{"formula": "α-quartz silicon dioxide", "sg": "P3221", "case": "complex of a Sn substitutional on Si and an Al substitutional on Si, N↑ − N↓ equivalent to 1 μB at q = 0 and 0 μB at q = -1", "xc": "DD-r²SCAN", "remark": "the pair isn't bound at some charges; such values missed their lab check", "lattice relaxation energy in charge state 0, starting from the relaxed structure of charge state -1 [eV]": 1.42, "Huang–Rhys factor in charge state 0, starting from the geometry of charge state -1": 38, "effective phonon energy at charge 0, 0/-1 configuration coordinate [meV]": 31, "lattice relaxation energy in charge state -1, starting from the relaxed structure of charge state 0 [eV]": 1.59, "Huang–Rhys factor in charge state -1, starting from the geometry of charge state 0": 36, "effective phonon energy at charge -1, 0/-1 configuration coordinate [meV]": 37}